Calculated properties

1. Cu9Al4 (P-43m), (110) surface: the study of adsorption in BEEF-vdW (on RPBE's structures) BEEF-vdW ensemble uncertainty in the S adsorption energy 0.17 eV
2. LiCu₆Zn₃ (101) (P2₁/m, No. 11): the study of adsorption in BEEF-vdW (on RPBE's structures) BEEF-vdW ensemble uncertainty in the S adsorption energy 0.16 eV
3. LiPd (P-6m2), (0001) surface, slab: large: the study of adsorption in BEEF-vdW (on RPBE's structures) BEEF-vdW ensemble uncertainty in the S adsorption energy 0.26 eV